{"compound": "BaH2TeO2F4", "space_group": "Pmn21", "system": "(100) surface, 8.2 Å film", "method": "HISS", "ionization potential [eV]": 8.47}
{"compound": "monoclinic Sn₂S₂SeTe", "space_group": "No. 6", "system": "free-standing 2D crystal, 1 layer", "method": "v2-sregTM", "remark": "doubtful", "ionization potential [eV]": 5.79}